Q: What does r²SCAN give for an O atom (bonded to 2 In and 2 Zn; 2.69 Å from the defect) at an O vacancy holding one H (charge +1; as H on metal; the missing O was bonded to 3 In and 1 Zn; nearest metals In at 2.2 Å, In at 2.5 Å, Zn at 2.5 Å, In at 2.5 Å and In at 3.0 Å) in amorphous indium gallium zinc oxide with an atomic ratio of In:Ga:Zn = 1:3:6 (remark: not checked against measurements; a learned potential made the glass; without the cell's charged background, about 0.2 eV higher per unit of positive charge; with the core hole its sign may differ)?
A: The ΔE_B(O 1s, initial state) with respect to the pristine-film O average is 0.52 eV and the initial-state O 1s core-level shift (CLS) from the same atom's binding energy in the pristine structure is 0.31 eV.

Q: What does r²SCAN give for Ruᵢ migration in cubic yttrium oxide in Ia3̄, No. 206 (path: the lowest for long-range travel, charge +1) (remark: a change of spin could lower the barrier; the supercell may bias an open shell's anisotropy; a doubtful electronic state; not checked against measurements)?
A: The E_m(ΔV/V_0 = -1.5%, hydrostatic strain) is 2.381 eV, the E_m(ΔV/V_0 = +1.5%, hydrostatic strain) is 2.254 eV, the minimum hopping barrier among orientations at ε = -1% under uniaxial stress σ ∥ [110] is 2.302 eV and the minimum hopping barrier among orientations at ε = +1% under uniaxial stress σ ∥ [110] is 2.294 eV.

Q: What does r2SCAN+rVV10 give for B1-phase Al₀.₇₅Sc₀.₂₅N with Mg occupying 4.17% and Hf occupying 4.17% of cation sites (zero external stress, random alloy modelled by one Al₃₂Sc₁₂Hf₂Mg₂N₄₈ SQS) (remark: not checked against measurements)?
A: The a-axis lattice parameter is 4.208 angstrom.

Q: What does RPBE on r2SCAN geometries give for solute W atoms in ScAl in Pm3̄m, No. 221 (chemical potentials bounded by the elemental phases or spontaneous vacancy formation, competing compounds not considered) (remark: the same calculation in r2SCAN missed its lab check; this route is in doubt)?
A: The Q (V_Sc mechanism, equilibrium, Sc-rich, from the most stable site) is 4.66 eV, the Q (V_Al mechanism, equilibrium, Sc-rich, from the most stable site) is 3.13 eV, the Q (V_Sc mechanism, equilibrium, Al-rich, from the most stable site) is 2.06 eV and the Q (V_Al mechanism, equilibrium, Al-rich, from the most stable site) is 4.00 eV.